DFT results

r2SCAN+rVV10 predicts that CsIn<sub>2</sub>SbSe<sub>2</sub> (space group P-4m2) has a volume of 34 Å³/atom.
r²SCAN gives LiTaB<sub>3</sub> (space group P6/mmm) a volume of 10 Å³/atom.
r2SCAN+rVV10 predicts that Cd<sub>4</sub>(BH<sub>4</sub>)Br<sub>7</sub> (space group P3m1) has a volume of 22 Å³/atom.
r2SCAN+U gives AcGaO<sub>3</sub> (space group R-3c) a volume of 12 Å³/atom.
r²SCAN predicts that Ni<sub>3</sub>Cr<sub>4</sub>O<sub>9</sub> (space group C2/c) has a volume of 10 Å³/atom.
r²SCAN predicts that RbSr<sub>4</sub>GdAg<sub>6</sub>(AsO<sub>4</sub>)<sub>6</sub> (space group P-1) has a volume of 15 Å³/atom.
r2SCAN+rVV10 predicts that Mg2MnN2 (space group P-3m1) has a volume of 11 Å³/atom.
HSE06 predicts that LiTiSiO<sub>4</sub> (space group C222<sub>1</sub>) (no spin) has a volume of 9 Å³/atom.
r2SCAN+U gives KBaNiUO6 (space group P4/nmm) a volume of 14 Å³/atom.
r2SCAN+U gives K<sub>2</sub>MnBAsO<sub>6</sub> (space group P2<sub>1</sub>) a volume of 15 Å³/atom.
r2SCAN+rVV10 predicts that MgBr<sub>4</sub>Cl<sub>5</sub> (space group P1) has a volume of 26 Å³/atom.
r²SCAN predicts that Sr<sub>2</sub>AgO<sub>3</sub> (space group Immm) has a volume of 16 Å³/atom.